Simulation summary

Formula & Space group & System & Theory & Result \\
\hline
In$_{3}$Sb$_{3}$P$_{4}$As$_{2}$ & Cm & - & PBE+D3(BJ) & density of states within about 0.4 eV of the Fermi level 0.214 states/eV per atom \\
LaRu$_{4}$P$_{12}$ & Im$\bar{3}$ & under uniaxial strain of +0.5% in the [001] direction & r2SCAN & density of states within about 0.4 eV of the Fermi level 0.209 states/eV per atom; energy relative to the unstrained cell 0.318 meV/atom; uniaxial stress, positive in tension 1.309 GPa \\